Calculated properties

Formula	Case	Method	Remark	Bader partial charge on the reacting Cu atom in the transition-state structure [e]	Bader partial charge on the reacting Si atom in the transition-state structure [e]	Bader partial charge on the reacting N atom in the transition-state structure [e]
clean Cu(111) surface	reaction Si(NCO)4 → Si(NCO)3* + NCO*, 0.88 nm² cell	r²SCAN+rVV10	an unconfirmed saddle	-0.09	3.04	-1.69